{"compound": "MgO", "space_group": "Fm-3m", "system": "P on O's site, charge +1, spin 1, about D3d symmetry, nucleus: Mg with 5 O at 1.93 to 2.15 Å and 1 P at 2.35 Å, 2.35 Å from the atom with the most spin, mean of 6 alike", "method": "DD-PBE0 on HSE06 geometries", "²⁵Mg nuclear quadrupole coupling constant [MHz]": -6.98, "spin density integrated over the atom's Voronoi cell [electrons]": 0.041}